| Compound | Symmetry | Method | G$_{H}$ [GPa] | VRH-averaged elastic modulus E [GPa] | ν$_{H}$ | Isotropic aggregate V$_{P}$ [km s⁻¹] | Isotropic aggregate V$_{S}$ [km s⁻¹] | Debye characteristic temperature from elastic data [K] |
|---|---|---|---|---|---|---|---|---|
| monoclinic Sc$_{2}$Al$_{3}$Ge$_{2}$ | #12 | SevenNet-0 (machine-learned potential) | 22.52 | 61.84 | 0.373 | 5.179 | 2.331 | 298.2 |